Calculated properties

PBEsol gives HfAsSb (P4/nmm) a lowest q = 0 optical phonon frequency ν_opt (minus sign if imaginary) of 52.96 cm^-1.
r²SCAN gives ordered Cs₀.₅Na₀.₅LiSnS₂ (Cm) a lowest q = 0 optical phonon frequency ν_opt (minus sign if imaginary) of 14.25 cm^-1, an average high-frequency dielectric constant of 4.582 and a mean long-wavelength refractive index of 2.140.
LDA predicts that ordered SnSSe₀.₅Te₀.₅ (P3m1) (constrained to the Ti₂S₂SeTe lattice) has a lowest q = 0 optical phonon frequency ν_opt (minus sign if imaginary) of 45.68 cm^-1.
PET-OMat-S (machine-learned potential) predicts that LiPtTi₄ (P4/mmm) ((110) in-plane biaxial strain of -1.6%) has a lowest q = 0 optical phonon frequency ν_opt (minus sign if imaginary) of 102.6 cm^-1.
B1WC predicts that chalcopyrite silver aluminum diselenide has a lowest q = 0 optical phonon frequency ν_opt (minus sign if imaginary) of 28.57 cm^-1.
HSE06 gives NbSrNO₂ (I4cm) ([110] axis strained uniaxially by -1%) a lowest q = 0 optical phonon frequency ν_opt (minus sign if imaginary) of 55.51 cm^-1.
HSE12s gives La₃MgO (Pm-3m) a lowest q = 0 optical phonon frequency ν_opt (minus sign if imaginary) of 74.39 cm^-1.
PBEsol predicts that ZnScAlSe3Te (P1) (on the lattice of ZnGaAlSe3Te) has a lowest q = 0 optical phonon frequency ν_opt (minus sign if imaginary) of 55.50 cm^-1, an average high-frequency dielectric constant of 8.063 and a mean long-wavelength refractive index of 2.840.
r²SCAN predicts that SrCaGe2Se4 (P2/m) (+2.4% biaxial strain in the (001) plane, other dimensions held) has a lowest q = 0 optical phonon frequency ν_opt (minus sign if imaginary) of -77.81 cm^-1, an average high-frequency dielectric constant of 9.129 and a mean long-wavelength refractive index of 3.021.
r2SCAN+D3(BJ) gives PdPtSe₄ (C2/m) ((100) in-plane biaxial strain of -1.5%) a lowest q = 0 optical phonon frequency ν_opt (minus sign if imaginary) of 89.16 cm^-1.
AM05 gives MgCs₂H₄ (I4/mmm) ([100] axis strained uniaxially by -1.6%) a lowest q = 0 optical phonon frequency ν_opt (minus sign if imaginary) of 61.32 cm^-1.
MACE-MPA-0 (machine-learned potential) gives Y2SbSe (P4/mmm) a lowest q = 0 optical phonon frequency ν_opt (minus sign if imaginary) of 57.04 cm^-1.
PET-OMAD-S (machine-learned potential) gives B₈P₅Sb₃ (Pm) a lowest q = 0 optical phonon frequency ν_opt (minus sign if imaginary) of 85.84 cm^-1.
r²SCAN gives PdCo₂Mn (P4mm) (under 6 GPa pressure) a lowest q = 0 optical phonon frequency ν_opt (minus sign if imaginary) of 125.4 cm^-1.
PET-OMAD-S (machine-learned potential) predicts that Ti₃BC₃ (P4/mmm) has a lowest q = 0 optical phonon frequency ν_opt (minus sign if imaginary) of 170.9 cm^-1.
PBEsol predicts that NaK₂SbO₄ (I-4) has a lowest q = 0 optical phonon frequency ν_opt (minus sign if imaginary) of 39.05 cm^-1, an average high-frequency dielectric constant of 2.781, a mean long-wavelength refractive index of 1.668 and a birefringence (n_e − n_o) of -0.007.
r²SCAN gives Nb6C2ON3 (Cm) (+1.2% biaxial strain in the (001) plane) a lowest q = 0 optical phonon frequency ν_opt (minus sign if imaginary) of 180.6 cm^-1.
PET-OMat-S (machine-learned potential) gives Bi2O2S (P-3m1) (-1% biaxial strain in the (0001) plane) a lowest q = 0 optical phonon frequency ν_opt (minus sign if imaginary) of 66.90 cm^-1.
SevenNet-0 (machine-learned potential) gives PbNiRhCd (F-43m) a lowest q = 0 optical phonon frequency ν_opt (minus sign if imaginary) of 70.55 cm^-1.
HSE06 predicts that PtBa₃O₄ (I4/mmm) ((001) in-plane biaxial strain of +1%) has a lowest q = 0 optical phonon frequency ν_opt (minus sign if imaginary) of 29.31 cm^-1.
r²SCAN predicts that TlTaF6 (R-3m) has a lowest q = 0 optical phonon frequency ν_opt (minus sign if imaginary) of -45.17 cm^-1.
PBEsol predicts that Ta10AgAu (C2/m) has a lowest q = 0 optical phonon frequency ν_opt (minus sign if imaginary) of 36.16 cm^-1.
vdW-DF-C09 predicts that In2S (Cmcm) has a lowest q = 0 optical phonon frequency ν_opt (minus sign if imaginary) of 37.92 cm^-1.
r2SCAN+D3(BJ) predicts that ScSeF (C2/m) (+1.5% biaxial strain in the (001) plane) has a lowest q = 0 optical phonon frequency ν_opt (minus sign if imaginary) of 88.26 cm^-1.
SevenNet-l3i5 (machine-learned potential) gives antiperovskite La3InO (Pm-3m) (+0.75% uniaxial strain along [110]) a lowest q = 0 optical phonon frequency ν_opt (minus sign if imaginary) of 28.56 cm^-1.
PBEsol predicts that Al₂Au₃Ta (P4/mmm) has a lowest q = 0 optical phonon frequency ν_opt (minus sign if imaginary) of 36.93 cm^-1, an ab-plane electron-phonon resistivity at 300 K of 16.64 micro-ohm cm, a ρ_c (phonon-limited, 300 K) of 23.47 micro-ohm cm and a mean free path l_e of conduction electrons at 300 K of 7.433 nm.
PBEsol gives MgRh2CuB (P4/mmm) a lowest q = 0 optical phonon frequency ν_opt (minus sign if imaginary) of 71.73 cm^-1, an ab-plane electron-phonon resistivity at 300 K of 25.01 micro-ohm cm, a ρ_c (phonon-limited, 300 K) of 16.10 micro-ohm cm, a λ_e-ph of 0.120 and a mean free path l_e of conduction electrons at 300 K of 30.79 nm.
PBEsol predicts that VBiO5 (C2/c) has a lowest q = 0 optical phonon frequency ν_opt (minus sign if imaginary) of 30.73 cm^-1.
PBEsol gives ordered Rb₀.₅K₂.₅P (P3m1) ((0001) in-plane biaxial strain of +1.5%) a lowest q = 0 optical phonon frequency ν_opt (minus sign if imaginary) of 48.31 cm^-1.
HSE06 predicts that PdLa₂Mg₂ (I4/mmm) ((001) in-plane biaxial strain of +1.5%) has a lowest q = 0 optical phonon frequency ν_opt (minus sign if imaginary) of 48.82 cm^-1.
HSE06 predicts that ZnRhIrTa (I-4m2) has a lowest q = 0 optical phonon frequency ν_opt (minus sign if imaginary) of 135.0 cm^-1.
HSEsol gives PtLa₂ (I4/mcm) a lowest q = 0 optical phonon frequency ν_opt (minus sign if imaginary) of 27.84 cm^-1.